We ran LDA on r2SCAN+rVV10 geometries on a free-standing (100) film of 6 cation layers cut from polar orthorhombic (Pca21) ZrO2 (polar axis c, with 1 × (O replaced by 2 Cl) on each face per 26 Å² cell) (remark: not checked against measurements; the bare film is only metastable) and found that its ΔE per O → 2 Cl exchange vs. the bare slab (HCl in, H2O out, negative if favorable) is -1.377 eV.